Simulation summary

With HSE06 on r²SCAN geometries, we obtain for an O atom (bonded to 2 Ga and 1 Zn; 3.38 Å from the defect) at interstitial H (charge -1; as H on metal; nearest metals In at 1.9 Å, In at 2.1 Å, Ga at 3.1 Å, Ga at 3.1 Å and Zn at 3.4 Å) in amorphous InGaZnO<sub>4</sub> with a low mass density of 5.24 g cm⁻³ (remark: such values missed their lab check; a learned potential made the glass; usually not the lowest form at this charge) a ¹⁷O C_Q of 6.13 MHz.